CsRbSe (P4/nmm, #129), 3 + 3 superlattice; PBEsol; ρ 3.676 g/cm³; average nearest-neighbor distance 3.511 Å; unit cell dimension a 5.744 Å; cell length c 24.42 Å; average nearest-neighbor distance around Rb (CN = 4) 3.472 Å; average nearest-neighbor distance around Cs (CN = 4) 3.569 Å
Ta4Nb2C3N3 (P-62m), 2 + 2 superlattice; PBEsol; ρ 12.48 g/cm³; average nearest-neighbor distance 2.209 Å; unit cell dimension a 5.156 Å; cell length c 11.41 Å; average nearest-neighbor distance around N (CN = 6) 2.238 Å; average nearest-neighbor distance around C (CN = 6) 2.230 Å